Sr$_2$Na$_4$SeS$_3$ [Cm, #8] by BEEF-vdW => alloy formation enthalpy from the P$\bar{3}$m1 parent compounds SrNa$_2$S$_2$ and SrNa$_2$Se$_2$ 4.658 meV atom⁻¹